When butanal adsorbed on pristine (100) surface of TiN (cell footprint 1.16 nm²) is calculated with r2SCAN+rVV10, the shortest distance from the molecule's O to the surface's Ti is 1.83 Å, the shortest distance from the molecule's C to the surface's Ti is 2.26 Å, the elongation of the molecule's most stretched C-O bond on adsorption is 19 % and the net Bader charge of the adsorbed molecule is -1.01 e.